Simulation summary

compound & case & method & remark & elastic stiffness coefficient c11 (Voigt notation) [GPa] & elastic stiffness coefficient c22 (Voigt notation) [GPa] & elastic stiffness coefficient c33 (Voigt notation) [GPa] & elastic stiffness coefficient c23 (Voigt notation) [GPa] & elastic stiffness coefficient c13 (Voigt notation) [GPa] & elastic stiffness coefficient c12 (Voigt notation) [GPa] \\
\hline
polar orthorhombic (Pca21) Hf0.5Zr0.5O2 with Ba on 6.25% of the cation sites and compensating vacancies on 3.12% of the O sites & (111) film, 0% biaxial strain, Hf15Zr15Ba2O62 SQS cell, single domain, axis 1 = long axis, axis 3 ∥ P (fluorite reference) & PBEsol & not checked against measurements & 336 & 314 & 325 & 104 & 103 & 125 \\